First-principles data

## W₂SnReS₈ (#156)
GGA-PBEsol results
remark: doubtful: it includes the strain energy of another functional's geometry
formation energy: -0.52 eV/atom

## Zn₄SnSeTe₄ (#99)
DFT-LDA results
remark: doubtful: it includes the strain energy of another functional's geometry
formation energy: 0.05 eV/atom

## HfAgSi2 (P4/nmm)
PET-OMAD-S (machine-learned potential) results
formation energy: -0.39 eV/atom

## AuIn (Fm-3m)
PET-OMat-S (machine-learned potential) results
formation energy: -0.19 eV/atom
measured: AuIn (phase not stated): formation enthalpy = -10.8 kcal/mol, or -0.234 eV/atom (298.15 K)

## W₃NbGeSi₇ (#107)
PET-OMAD-S (machine-learned potential) results
formation energy: -0.42 eV/atom

## Mg₂HgSn₂S₅ (#139)
PET-OMat-S (machine-learned potential) results
formation energy: -0.70 eV/atom

## AlBN₂ (#38)
PBE+D3(BJ) results
formation energy: -0.76 eV/atom

## GeSiC2 (P3m1), P3m1 order with 38% unlike pairs
LAK results
remark: doubtful: it includes the strain energy of another functional's geometry
formation energy: 0.07 eV/atom

## ZnSnN2 (P-6m2)
PBE+D3(BJ) results
formation energy: 0.74 eV/atom

## GaAl3As2N6 (P3m1)
PET-MAD-S 1.6 (machine-learned potential) results
formation energy: -0.54 eV/atom

## Na₂TaNbO₆ (#25)
GGA-PBE results
remark: doubtful: it includes the strain energy of another functional's geometry
formation energy: -2.56 eV/atom

## TaWS₂Se₂ (#156)
DFT-LDA results
remark: doubtful: it includes the strain energy of another functional's geometry
formation energy: -0.90 eV/atom

## Sr2ZrRuO6 (P4/mmm)
SCAN results
remark: doubtful: it includes the strain energy of another functional's geometry
formation energy: -2.81 eV/atom

## LiGaTe₂ (#123)
PET-MAD-S 1.6 (machine-learned potential) results
formation energy: -0.29 eV/atom

## Ru₄NiSi₁₀ (#87)
GGA-PBEsol results
formation energy: -0.47 eV/atom

## Heusler Ni₂CuSn
DFT-LDA results
formation energy: -0.19 eV/atom

## W₂MoO₉ (#65)
GGA-PBE results
formation energy: -2.05 eV/atom

## Cd2SSe (P3m1)
PET-OMat-S+D3(BJ) (machine-learned potential) results
formation energy: -0.61 eV/atom

## Nb2Al3C4 (P63/mmc)
GGA-PBEsol results
formation energy: -0.31 eV/atom

## HfSi₂O₆ (#5)
r²SCAN results
formation energy: -3.23 eV/atom

## HfWSe₈ (#89)
RPBE results
formation energy: -0.37 eV/atom

## Ga₂BiSb₃Te₉, two-dimensional structure
MACE-MPA-0 (machine-learned potential) results
formation energy: -0.17 eV/atom

## cubic Laves phase NaPt₂
SevenNet-l3i5 (machine-learned potential) results
formation energy: -0.38 eV/atom

## GeO₂ (#194)
GGA-PBE results
formation energy: -1.33 eV/atom
measured: GeO2 (phase not stated): formation enthalpy = -580 kJ/mol, or -2.004 eV/atom (298 K)